Simulation summary

crystal & symmetry & system & method & remark & result \\
\hline
strontium thioaluminate & Cccm & neutral sulfur vacancy (V$_{S}$) (site 2 of 2), supercell of 28 atoms & DFT-HSE06 & - & calculated largest gap near E$_{F}$ 2.712 eV; calculated energy separation between the highest filled and lowest empty states 2.712 eV \\
Al$_{4}$BaO$_{7}$ & C2/c & neutral oxygen vacancy (V$_{O}$) (site 3 of 4), supercell of 48 atoms & DSH & - & calculated largest gap near E$_{F}$ 5.992 eV; calculated energy separation between the highest filled and lowest empty states 5.992 eV \\
Al$_{2}$Ga$_{3}$ScN$_{6}$ & P$\bar{4}$m2 & neutral gallium-on-scandium antisite (Ga$_{Sc}$), supercell of 48 atoms & DD-r²SCANH & - & calculated largest gap near E$_{F}$ 4.366 eV; calculated energy separation between the highest filled and lowest empty states 4.366 eV \\
CdCu$_{2}$SiS$_{2}$Se$_{2}$ & Fmm2 & antimony atom occupying a selenium lattice site (Sb$_{Se}$), substitution level 1/8 & HISS & doubtful & calculated largest gap near E$_{F}$ 0.934 eV \\
Al$_{2}$K$_{2}$O$_{3}$F$_{2}$ & C2/m & gallium atom occupying an aluminum lattice site (Ga$_{Al}$), dopant: Ga, 25% & DFT-PBEsol & - & calculated largest gap near E$_{F}$ 3.841 eV; calculated energy separation between the highest filled and lowest empty states 3.841 eV \\
CaOCl & - & neutral O vacancy in a sheet, 24-atom cell & DFT-HSE06 & - & calculated largest gap near E$_{F}$ 5.457 eV; calculated energy separation between the highest filled and lowest empty states 5.457 eV \\
ordered Sn$_{0.1}$Ge$_{0.3}$Si$_{0.6}$ & Imm2 & - & M06-SX & - & calculated largest gap near E$_{F}$ 0.584 eV; calculated energy separation between the highest filled and lowest empty states 0.584 eV \\
IrRuSrO$_{6}$ & P312 & - & HSEsol & doubtful & calculated largest gap near E$_{F}$ 1.429 eV; calculated energy separation between the highest filled and lowest empty states 1.429 eV; largest on-site spin moment 1.948 μ_B \\
AlTlLi$_{2}$Se$_{4}$ & I$\bar{4}$ & neutral selenium-on-lithium antisite (Se$_{Li}$) (site 1 of 2), supercell of 40 atoms & DFT-HSE06 & doubtful & calculated largest gap near E$_{F}$ 0.852 eV \\
TaFeNi$_{2}$O$_{6}$ & R3 & - & DFT-HSE06 & - & calculated largest gap near E$_{F}$ 3.528 eV; calculated energy separation between the highest filled and lowest empty states 3.528 eV; largest on-site spin moment 4.116 μ_B \\
ordered Sn$_{0.25}$Si$_{0.25}$Ge$_{0.5}$ & Pm & neutral germanium-on-tin antisite (Ge$_{Sn}$) (next to 3 Ge and 1 Sn), supercell of 32 atoms & LC-ωPBE & - & calculated largest gap near E$_{F}$ 4.108 eV; calculated energy separation between the highest filled and lowest empty states 4.108 eV \\
Ga$_{3}$PAs$_{2}$ & P3m1 & neutral phosphorus-on-gallium antisite (P$_{Ga}$) (site 2 of 6), supercell of 36 atoms & DFT-r2SCAN & - & calculated largest gap near E$_{F}$ 0.206 eV; calculated energy separation between the highest filled and lowest empty states 0.206 eV \\